First-principles data

1. CuIrMg2 in P4/mmm, tetragonal: r2SCAN ρλ along the worst axis 13.9 ×10⁻¹⁶ Ω m²
2. BaZn2Al2 in I4/mmm: r2SCAN ρλ along the worst axis 14.2 ×10⁻¹⁶ Ω m²
3. CaAgGa2 in Pnma: r2SCAN ρλ along the worst axis 35.3 ×10⁻¹⁶ Ω m²
4. Y2InSi in P21/m: r2SCAN ρλ along the worst axis 59.7 ×10⁻¹⁶ Ω m²
5. YMn2Se4 in Cmcm: r2SCAN ρλ along the worst axis 59.2 ×10⁻¹⁶ Ω m², spin polarization P of the electric current 100 %
6. Mg3In2Sn4 in C2/m: r2SCAN ρλ along the worst axis 12.4 ×10⁻¹⁶ Ω m²
7. PtPb2CaO6 in Cmmm, orthorhombic: r2SCAN ρλ along the worst axis 348 ×10⁻¹⁶ Ω m²
8. BaMgBi3 in Pbcm: r2SCAN+rVV10 ρλ along the worst axis 820 ×10⁻¹⁶ Ω m²
9. GaAg3Mg6 in P21/m, monoclinic: r2SCAN ρλ along the worst axis 16.2 ×10⁻¹⁶ Ω m²
10. TiV2Pd8 in C2/m: r2SCAN ρλ along the worst axis 28.2 ×10⁻¹⁶ Ω m²
11. Ir3Y3Si in C2/m, monoclinic: r2SCAN ρλ along the worst axis 49.6 ×10⁻¹⁶ Ω m²
12. La2IrPtZn4 in Amm2: r2SCAN ρλ along the worst axis 26.9 ×10⁻¹⁶ Ω m²
13. Pt3CoZr2Si4 in P-4m2, tetragonal: r2SCAN ρλ along the worst axis 115 ×10⁻¹⁶ Ω m²
14. Rh2HfIn in P4/mmm: r2SCAN ρλ along the worst axis 93.2 ×10⁻¹⁶ Ω m²
15. CeTlNa2Se4 in P2/m, monoclinic: r2SCAN+rVV10 ρλ along the worst axis 207 ×10⁻¹⁶ Ω m², spin polarization P of the electric current -32 %
16. Sr2Pd5Au12 in R-3m: r2SCAN ρλ along the worst axis 22.7 ×10⁻¹⁶ Ω m²
17. Zn3CrZr4 in P4/mmm, tetragonal: r2SCAN ρλ along the worst axis 58.8 ×10⁻¹⁶ Ω m², spin polarization P of the electric current -33 %
18. Ru3NbTa4 in P4/mmm, tetragonal: r2SCAN ρλ along the worst axis 14.7 ×10⁻¹⁶ Ω m²
19. PdAu2 in C2/m: r2SCAN ρλ along the worst axis 12.7 ×10⁻¹⁶ Ω m²
20. Ga2AgPtCa in P4/nmm, tetragonal: r2SCAN ρλ along the worst axis 20.3 ×10⁻¹⁶ Ω m²
21. Au2PdTa in P21/m, monoclinic: r2SCAN ρλ along the worst axis 28.7 ×10⁻¹⁶ Ω m²
22. Sr8PtBi5 in I-4: r2SCAN+rVV10 ρλ along the worst axis 75.9 ×10⁻¹⁶ Ω m²
23. PtY2Ca in Cmcm, orthorhombic: r2SCAN ρλ along the worst axis 34.9 ×10⁻¹⁶ Ω m², spin polarization P of the electric current -9 %
24. NiVLaP2 in I-4m2, tetragonal: r2SCAN ρλ along the worst axis 42.0 ×10⁻¹⁶ Ω m², spin polarization P of the electric current 85 %
25. Hf2Au6In in C2/m: r2SCAN ρλ along the worst axis 34.2 ×10⁻¹⁶ Ω m²
26. Ir2HfSc3 in Pmc21, orthorhombic: r2SCAN ρλ along the worst axis 31.1 ×10⁻¹⁶ Ω m²
27. Zn2Na3O4 in Pnnm, orthorhombic: r2SCAN ρλ along the worst axis 455 ×10⁻¹⁶ Ω m², spin polarization P of the electric current -50 %
28. In2PdY in Cmcm, orthorhombic: r2SCAN ρλ along the worst axis 28.1 ×10⁻¹⁶ Ω m²
29. Ni9Mn2As in P4/mmm, tetragonal: r2SCAN ρλ along the worst axis 14.5 ×10⁻¹⁶ Ω m², spin polarization P of the electric current 68 %
30. GaCa2Si in P21/m, monoclinic: r2SCAN ρλ along the worst axis 59.3 ×10⁻¹⁶ Ω m²
31. Zr5Ga6 in Cmmm: r2SCAN ρλ along the worst axis 31.3 ×10⁻¹⁶ Ω m²
32. Hf3C2N in P-3m1, trigonal: r2SCAN ρλ along the worst axis 26.8 ×10⁻¹⁶ Ω m²